Calculated properties

compound	symmetry	case	method	theoretical E$_g$ [eV]
Co1 Sc5	C2/m	(100) facet, film 15.2 angstroms in thickness	PBEsol	0.00
Ag3 Br6 Cl1 I2	C2/m	-	HISS+SOC	1.72
In1 Po1 Rb1	Cmcm	(001) facet, film 8.3 angstroms in thickness	HSEsol	0.97
Ag1 F5 K1	-	thin film exposing the (100) face, film thickness ~13 Å, plane indexed on the ordered lattice	HSE06	0.00
Pt5PdGe2Si	Amm2	(010) surface, 5.7 Å film	HSE06	0.00
Ca2Pd6Ge3	P-62m	(10-10) surface, 12.6 Å film	r2SCAN	0.00
C2 Cr1 Nb2 W1	P4mm	(110) facet, film 4.4 angstroms in thickness	HISS	0.00
Pd2Au2AgCu2	C2/m	(001) surface, 11.8 Å film	HSEsol	0.00
ordered HfPtS$_{1.5}$Se$_{2.5}$	Cm	-	optB88-vdW	0.51
Pt3 S5 Se1	Cm	free-standing 2D crystal, 1L nanosheet	rVV10	1.59
Al4 Au3 Ga2 La3	Cm	-	r2SCAN	0.00
Al1 Ru4 Ta2 Ti1	R$\bar{3}$m	(11$\bar{2}$0) facet, film 6.5 angstroms in thickness	WC	0.00
Au1 C2 Rb1	P4/mmm	(110) facet, film 12.6 angstroms in thickness	HSE12+SOC	3.00
Cl1 Co1 H1 O1	P6$_3$mc	-	HISS	5.54
V3CrSe8	R-3m	sheet, 2 layers	SCAN+rVV10	0.00
half-Heusler ZrPdGe	-	(110) facet, film 8.6 angstroms in thickness	HISS	0.48